Simulation summary

According to r2SCAN with HSE06 band edges, fluorine on the oxygen site in Lu$_2$ZrO$_5$ in No. 63 (Wyckoff position 8f (0, 0.05, 0.62)) has a ZPL energy for hole capture by the 0 charge state of 4.80 eV, a relaxation energy for hole capture in charge state 0 of 1.06 eV, an avg. phonon energy (h⁺ capture at q = 0) of 71 meV, a Huang–Rhys factor S (lower bound, hole capture, q = 0) of 15.0, a classical hole capture barrier from the configuration coordinate diagram (initial charge 0) of 3.31 eV and an emission peak energy for radiative hole capture in charge state 0 of 3.74 eV. According to r2SCAN with HSE06 band edges, N on O's site in NaCa2IO6 in P21/c (site 4e at 0.18 0.17 0.45) has a ZPL energy for hole capture by the -1 charge state of 2.65 eV, a relaxation energy for hole capture in charge state -1 of 1.17 eV, an avg. phonon energy (h⁺ capture at q = -1) of 59 meV, a Huang–Rhys factor S (lower bound, hole capture, q = -1) of 19.9, a classical hole capture barrier from the configuration coordinate diagram (initial charge -1) of 0.46 eV and an emission peak energy for radiative hole capture in charge state -1 of 1.47 eV. According to r2SCAN with HSE06 band edges, N on O's site in Rb2Li14Pb3O14 in Immm (site 8l at 0 0.19 0.37) (remark: further charges may be stable) has a ZPL energy for hole capture by the -1 charge state of 1.92 eV, a relaxation energy for hole capture in charge state -1 of 0.84 eV, an avg. phonon energy (h⁺ capture at q = -1) of 53 meV, a Huang–Rhys factor S (lower bound, hole capture, q = -1) of 15.8, a classical hole capture barrier from the configuration coordinate diagram (initial charge -1) of 0.34 eV and an emission peak energy for radiative hole capture in charge state -1 of 1.08 eV. According to HSE06, Ru on Hf's site in HfO2 in Pca21 has a no-phonon line energy for electron trapping by the defect in charge state 0 of 3.51 eV, a reorganization energy for electron capture by the q = 0 defect of 1.01 eV, a mean energy of the phonons coupled to electron capture by a center of charge 0 of 72 meV, a S (Huang–Rhys, lower bound) for e⁻ capture at q = 0 of 14.0, a classical activation energy for non-radiative electron capture by a centre of charge 0 of 1.56 eV and a peak emission energy E$_{em}$ for electron capture at charge 0 (if radiative) of 2.51 eV.